Calculated properties

a single W adatom on Al(111) with Ta in a quarter of its top layer
functional: r2SCAN+rVV10
remark: this method missed its lab check on metal adatoms; the added element's arrangement is assumed; one such structure, met by chance
adsorption energy from the free atom, once it has entered or rearranged the surface: -6.803 eV

lone Mg adatom on Cl/Si(111) with every first-layer Si atom bearing one Cl
functional: r2SCAN+rVV10
remark: this method missed its lab check on metal adatoms; one such structure, met by chance
adsorption energy from the free atom, once it has entered or rearranged the surface: -2.614 eV

single W adatom on the Cu(100) surface whose outermost layer is one-quarter Ru
functional: GGA-PBEsol
remark: the same calculation in r2SCAN+rVV10 missed its lab check on metal adatoms; a lower site may have been missed; the added element's arrangement is assumed; one such structure, met by chance
adsorption energy from the free atom, once it has entered or rearranged the surface: -8.281 eV

single Co adatom on the Mo(110) surface whose outermost layer is one-quarter Bi
functional: r2SCAN+rVV10
remark: this method missed its lab check on metal adatoms; a lower site may have been missed; functionals disagree on its spin; the added element's arrangement is assumed; one such structure, met by chance
adsorption energy from the free atom, once it has entered or rearranged the surface: -5.315 eV